DFT results

* 3C-silicon carbide in F4̄3m, cubic, Hf_{Si} center, with 1 × 10²⁰ cm⁻³ of charge-neutral defects: r2SCAN + T-matrix and Boltzmann transport (remark: this method missed its lab check) 300 K lattice thermal conductivity with phonon MFPs boundary-limited to 20 nm 30.5 W/(m·K), 300 K lattice thermal conductivity with phonon MFPs boundary-limited to 100 nm 65.7 W/(m·K), 300 K lattice thermal conductivity with phonon MFPs boundary-limited to 1000 nm 98.1 W/(m·K)